{"compound": "Bi3ScS6", "space_group": "#11", "method": "r2SCAN+rVV10", "theoretical band gap [eV]": 1.16}
{"compound": "RbKOs2O8", "space_group": "#119", "method": "DFT-HSE06", "theoretical band gap [eV]": 1.57}
{"compound": "La10In3Te3", "space_group": "P-62m", "method": "DFT-r2SCAN", "theoretical band gap [eV]": 0.00}
{"compound": "Zn3SnSb3", "space_group": "#148", "method": "DFT-HSE06", "theoretical band gap [eV]": 0.00}
{"compound": "Ir3Si5", "space_group": "#14", "method": "DFT-HSE06", "theoretical band gap [eV]": 1.50, "experiment": "band gap 1.2 eV (monoclinic, 300 K, indirect)"}
{"compound": "Zr3TiS8", "space_group": "R-3m", "method": "DFT-HSE06", "theoretical band gap [eV]": 1.30}
{"compound": "AgPd3O6", "space_group": "#65", "method": "DFT-HSE06", "theoretical band gap [eV]": 0.00}
{"compound": "CsIrGe", "space_group": "P4/nmm", "method": "DFT-HSE06", "theoretical band gap [eV]": 0.00}
{"compound": "Ba4TeSe3", "space_group": "#47", "method": "r2SCAN+rVV10", "theoretical band gap [eV]": 2.10}
{"compound": "Li4Dy3YS8", "space_group": "R-3m", "method": "DFT-r2SCAN", "remark": "4f levels left out", "theoretical band gap [eV]": 2.34}
{"compound": "TlSrTbBr6", "space_group": "P-31c", "method": "DFT-HSE06", "remark": "4f levels left out", "theoretical band gap [eV]": 4.55}
{"compound": "C15H12F3N3", "space_group": "#2", "method": "DFT-HSE06", "theoretical band gap [eV]": 3.16}